We ran r²SCAN on BaAlSn (#62) and found that its ε2^inter(0.5 eV) is 21, its ε2^inter(0.75 eV) is 22, its ε2^inter(1 eV) is 24, its ε2^inter(1.25 eV) is 17, its ε2^inter(1.5 eV) is 15 and its ε2^inter(2 eV) is 14.